Calculated properties

When TlCuRh2Se4 (space group R3m) (element: Cu, temperature: 600, vacancies: 0) is calculated with PET-MAD, by classical dynamics (remark: an upper limit), the log10 of the Cu tracer diffusivity D* (or its upper limit) from 600 K MD simulations of the pristine crystal with a universal ML force field is -6.04 cm²/s.

When Cu5Ga3S7 (space group P1) (element: Cu, temperature: 600, vacancies: 0) is calculated with PET-MAD, by classical dynamics, the log10 of the Cu tracer diffusivity D* (or its upper limit) from 600 K MD simulations of the pristine crystal with a universal ML force field is -5.69 cm²/s, the log ionic conductivity log₁₀ σ_Cu at 600 K, or its upper bound, from universal-potential MD simulations of the ideal crystal is -0.68 S/cm and the activation energy for Cu diffusion in the perfect crystal from MD with a universal potential is 0.22 eV.

When Cu2ZnSc2S5 (space group R3m) (element: Cu, temperature: 600, vacancies: 0) is calculated with PET-MAD, by classical dynamics (remark: an upper limit), the log10 of the Cu tracer diffusivity D* (or its upper limit) from 600 K MD simulations of the pristine crystal with a universal ML force field is -6.39 cm²/s and the log ionic conductivity log₁₀ σ_Cu at 600 K, or its upper bound, from universal-potential MD simulations of the ideal crystal is -1.58 S/cm.